DFT results

formula; space group; theory; remark; elastic-constant Debye temperature TD [K]
CuAu-ordered InGaSb₂; P4̄m2; GGA-PBE; doubtful; 206.6